Simulation summary

CuMoO3 [R-3m] by r²SCAN+U+rVV10 → enthalpy of formation -1.38 eV atom⁻¹